Computed values

DFT (LDA) predicts that orthorhombic Ir1 Si1 Y1 (#62) (remark: doubtful: it includes the strain energy of another functional's geometry) has an E_f of -1.14 eV atom⁻¹.

DFT-PBEsol gives orthorhombic Fe1 La2 Ru1 Si4 (#38) a lattice parameter a of 4.078 Å, a lattice parameter b of 4.196 Å, a unit cell dimension c of 16.94 Å, a ρ of 6.268 g cm⁻³, a mean nearest-neighbour distance of 2.538 Å and a shortest interatomic distance d_min of 2.298 Å.

DFT-PBEsol predicts that a thin film exposing the (100) face of Au1 Bi2 In8 (slab thickness of about 8 Å, indexed in the ordered cell, In atoms nearest the surface replaced with Ag) has a mean nearest-neighbour distance of 2.953 Å, a thickness excluding van der Waals radii of 5.008 Å and a nearest-neighbour distance from a substitution site to the rest of the slab of 2.895 Å.

DFT-HSE06 gives HfTaCN (P3m1) a density of states within about 0.4 eV of the Fermi energy of 0.144 states/eV per atom.

r²SCAN+rVV10 gives tetragonal Co1 Cu1 Mo1 Rh1 (#119) a density of states within about 0.4 eV of the Fermi energy of 0.653 states/eV per atom and an alloy formation enthalpy from the I4/mmm parent compounds MoRh2Cu and MoCo2Cu of 21.16 meV atom⁻¹.

DFT (LDA) predicts that cubic Np1 Te1 (#225) has a magnetization M of 2.19 μB/atom.

r²SCAN+rVV10 gives a neutral Au monovacancy in tetragonal Ag1 Au2 Sn1 (#123) (32-atom supercell, referenced to the pure elements) (remark: doubtful: it includes the strain energy of another functional's geometry) a defect formation enthalpy ΔH_f of 0.66 eV.

PBEsol+SOC predicts that tetragonal Dy1 Gd1 O8 V2 (#119) has a magnetization M of 0.99 μB/atom.

DFT-PBEsol predicts that monoclinic Pt1 Si4 Ti3 (#6) has a density of states within about 0.4 eV of the Fermi energy of 0.619 states/eV per atom.

BEEF-vdW predicts that the (100) surface plane of tetragonal Mg3 Mn1 O4 (#139) (8.5 Å thick) (remark: not the ground state) has a magnetization M of 0.62 μB/atom.

DFT-PBEsol predicts that CdHg3S4 (Pm-3m) has an average volume per atom of 20.2 A^3/atom.

DFT (LDA) gives tetragonal Al2 Mn4 Ta1 Ti1 (#123) a density of states within about 0.4 eV of the Fermi energy of 0.830 states/eV per atom, an electron spin polarization in an energy window around E_F of -62.31 %, a largest local spin magnetic moment μ_spin of 1.325 μB, a magnetocrystalline anisotropy per atom (positive favours an easy axis over an easy plane) of -0.078 meV atom⁻¹, a MAE density (easy axis if positive) of -0.974 MJ/m³ and a μ_orb of the most magnetic element of 0.032 μB.

DFT-PBEsol gives a neutral K antisite on the Cs site in monoclinic Cd1 Cs2 F6 K1 (#12) (calculated in a cell of 30 atoms) a mean outward relaxation of the nearest neighbours around the defect of -0.042 Å and a maximum host-atom displacement of 0.446 Å.

PBEsol+SOC predicts that Sc incorporated on the Zr sublattice in Heusler ZrCo2Al (substituted fraction x = 1/8) has a density of states within about 0.4 eV of the Fermi energy of 0.598 states/eV per atom, a total spin moment m_s of the cell of 6.673 μB, a largest local spin magnetic moment μ_spin of 0.493 μB and a maximum on-site orbital magnetic moment (absolute value) of 0.015 μB.

r²SCAN+rVV10 predicts that a neutral interstitial He atom in cubic F6 Mn1 Ti1 (#225) (32-atom supercell, referenced to the pure elements) has a defect formation enthalpy ΔH_f of -0.04 eV.

DFT-r2SCAN gives Pb substituting for As in TaNb5AsP5 (P1) (1 in 4) an energy of substitution of 3.66 eV.

DFT-r2SCAN predicts that the (001) surface plane of monoclinic Br1 H1 In1 (#12) (8.9 Å thick) has a surface energy per unit area of 0.07 J m-2.

DFT (LDA) predicts that the (110) surface of TiMnPtAl (F-43m) (6.3 Å film) has a work function φ of 4.43 eV.

rVV10 predicts that a neutral Cu monovacancy (5-fold site) in tetragonal Ag1 Cu3 P4 Sr2 (#115) (calculated in a cell of 30 atoms) has a density of states within about 0.4 eV of the Fermi energy of 0.381 states/eV per atom.

DFT-PBEsol predicts that orthorhombic Ag2 O3 Si1 (#59) has a density of states within about 0.4 eV of the Fermi energy of 0.181 states/eV per atom, a G_H of 30.23 GPa, an isotropic Young's modulus in the Voigt–Reuss–Hill (VRH) scheme of 83.45 GPa, a highest Γ-point phonon frequency of the simulation cell of 1047 cm⁻¹, a Poisson's ratio (Voigt–Reuss–Hill average) of 0.380 and a longitudinal wave speed c_L in a polycrystal of 4.938 km/s.

DFT-PBEsol gives a neutral La vacancy in CaLa2O4 (Fd-3m) (28-atom cell) a mean outward relaxation of the nearest neighbours around the defect of 0.432 Å and a maximum host-atom displacement of 0.620 Å.

DFT-PBEsol gives Ca2MgAu (P4/mmm) a lowest optical phonon frequency at Γ (imaginary shown as negative) of 96.16 cm⁻¹.

SevenNet-l3i5+D3(BJ) (machine-learned potential) predicts that triclinic B4 Pb1 S12 Sn1 Sr2 (#2) has an E_f of -0.79 eV atom⁻¹.

DFT-PBEsol gives the (11-20) surface plane of rhombohedral Al4 Ir1 Ni2 Rh1 (#166) (6.2 Å thick) a surface energy per unit area of 1.76 J m-2.

r²SCAN+SOC predicts that monoclinic Ba6 Ir1 O2 (#12) has a density of states within about 0.4 eV of the Fermi energy of 0.660 states/eV per atom.

DFT-HSE06 predicts that the (001) surface of Au2Cu3Al2 (C2/m) (12.6 Å film) has a work function φ of 4.26 eV.

rVV10 predicts that monoclinic Cd1 S1 Se1 Te1 Zn2 (#8) has a m_e* of 0.07 m_0.

rev-vdW-DF2 predicts that a neutral interstitial N atom in cubic Al7 Cr1 (#225) (calculated in a cell of 32 atoms) (remark: doubtful) has a total spin moment m_s of the cell of 10.76 μB.

DFT-r2SCAN predicts that a neutral Rh antisite on the In site in tetragonal In4 Ir3 Rh1 (#139) (32-atom supercell, referenced to the pure elements) has a defect formation enthalpy ΔH_f of 1.32 eV.

DFT-PBEsol predicts that Au incorporated on the Co sublattice (site 5 of 6) in hexagonal Co11 Ir3 (#187) (x_Au = 9.09%) has a density of states within about 0.4 eV of the Fermi energy of 1.140 states/eV per atom, an electron spin polarization in an energy window around E_F of -23.59 %, a total spin moment m_s of the cell of 16.15 μB and a largest local spin magnetic moment μ_spin of 1.706 μB.

r²SCAN+SOC predicts that La incorporated on the Ba sublattice in tetragonal Au1 Ba2 Sb1 (#123) (substituted fraction x = 1/16) has a density of states within about 0.4 eV of the Fermi energy of 0.338 states/eV per atom.

DFT-r2SCAN gives Cl incorporated on the P sublattice (9-fold site) in hexagonal Co6 Mg1 P4 (#187) (substituted fraction x = 1/12) a density of states within about 0.4 eV of the Fermi energy of 0.610 states/eV per atom.